r2SCAN+D3(BJ) run on ZnGeO3 (P21/m) (remark: doubtful) finished: m_h* (harmonic average over directions) = 2.141 m0
r²SCAN run on NaLiZnTe2 (P3m1) finished: m_h* (harmonic average over directions) = 0.461 m0
HSE run on Na2SnBr4 (Cmmm) (remark: doubtful) finished: m_h* (harmonic average over directions) = 1.321 m0
LDA run on MoS3 (Pnma) finished: m_h* (harmonic average over directions) = 0.920 m0
GGA-PBEsol run on Hg2Cd6S7Se (P3m1) (remark: doubtful: the gap is so narrow that the bands may be inverted) finished: m_h* (harmonic average over directions) = 0.213 m0
GGA-PBEsol run on MgCd2ZnTe4 (P3m1) finished: m_h* (harmonic average over directions) = 0.228 m0
WC run on LaSH (P-6m2), at 3 GPa finished: m_h* (harmonic average over directions) = 0.417 m0
LDA run on Kr (Fm-3m) (remark: doubtful) finished: m_h* (harmonic average over directions) = 1.359 m0
GGA-PBEsol run on BeCu2GeS4 (I-4) finished: m_h* (harmonic average over directions) = 0.433 m0, median energy of optical transitions = 4.690 eV
AM05 run on CsPbI3 (Cmcm), on the lattice of TlPbI3 finished: m_h* (harmonic average over directions) = 0.412 m0
r²SCAN run on Ca3Ir2O6 (R-3c) (remark: doubtful) finished: m_h* (harmonic average over directions) = 2.841 m0
r2SCAN+D4 run on C8H6Se2 (P21/c) finished: m_h* (harmonic average over directions) = 2.387 m0
TASK run on IrAsTe (Pca21), -2.25% uniaxial strain along [010], other dimensions held finished: m_h* (harmonic average over directions) = 0.315 m0, median energy of optical transitions = 4.330 eV
LDA run on Sn5Ge3O8 (I4mm), on the lattice of Pb5Ge3O8 finished: m_h* (harmonic average over directions) = 1.205 m0
GGA-PBEsol run on Cd2GeSiN4 (I-42m) finished: m_h* (harmonic average over directions) = 1.388 m0
GLLB-SC run on SnS2, 2D sheet, -2.4% biaxial strain in its plane finished: m_h* (harmonic average over directions) = 0.473 m0
r2SCAN+rVV10 run on Si2H12B2N2 (P21/c) (remark: doubtful) finished: m_h* (harmonic average over directions) = 2.550 m0
SCAN run on Al2TeSe4 (C2/m), on the lattice of Ga2TeSe4 finished: m_h* (harmonic average over directions) = 0.754 m0
vdW-DF2 run on CS2 (P42/mnm) (remark: doubtful) finished: m_h* (harmonic average over directions) = 1.298 m0
r²SCAN run on CdAl2O4 (P-42m) (remark: doubtful) finished: m_h* (harmonic average over directions) = 4.584 m0
r2SCAN+D3(BJ)-ATM run on C8H12O4 (P-1) (remark: doubtful) finished: m_h* (harmonic average over directions) = 2.495 m0
r2SCAN+D3(BJ) run on C10H6Tl2F4N4 (C2/m), at 3 GPa (remark: doubtful) finished: m_h* (harmonic average over directions) = 2.116 m0
GGA-PBEsol run on SrCaF4 (P4/mmm), -3% biaxial strain in the (001) plane finished: m_h* (harmonic average over directions) = 2.136 m0, E_strained − E_unstrained = 13.54 meV/atom, mean in-plane stress σ_∥ (positive = tensile) = -5.108 GPa
r2SCAN+rVV10 run on K2CuCoH6 (P-3m1) (remark: doubtful) finished: m_h* (harmonic average over directions) = 1.835 m0
r2SCAN+D3(BJ)-ATM run on BaSr2Bi2O6 (I4/mmm) finished: m_h* (harmonic average over directions) = 0.284 m0
optB88-vdW run on wurtzite ZnSe, -2.25% uniaxial strain along [1-100] finished: m_h* (harmonic average over directions) = 0.243 m0, E_strained − E_unstrained = 2.625 meV/atom, σ (uniaxial, tension positive) = -1.585 GPa [lab value: unstrained ZnSe (zincblende, F-43m): hole mass = 0.6 m_e]
GGA-PBEsol run on BAl6P2As5 (Imm2), +0.5% biaxial strain in the (001) plane finished: m_h* (harmonic average over directions) = 0.280 m0, E_strained − E_unstrained = 0.393 meV/atom, mean in-plane stress σ_∥ (positive = tensile) = 0.614 GPa
GGA-PBEsol run on Zn4S2SeTe (Pm), -2.4% biaxial strain in the (001) plane, other dimensions held finished: m_h* (harmonic average over directions) = 0.289 m0, E_strained − E_unstrained = 12.94 meV/atom, mean in-plane stress σ_∥ (positive = tensile) = -4.116 GPa
r2SCAN+D3(BJ) run on C13H10N4Te5 (C2), +1.5% biaxial strain in the (010) plane, other dimensions held finished: m_h* (harmonic average over directions) = 1.213 m0
LDA run on Mg2Zn3STe4 (R3m) finished: m_h* (harmonic average over directions) = 0.271 m0
SOGGA run on Mg8Te3Se5 (Cm) finished: m_h* (harmonic average over directions) = 0.422 m0
r²SCAN run on Cd3Zn2Te4Se (Cm), at 3 GPa finished: m_h* (harmonic average over directions) = 0.238 m0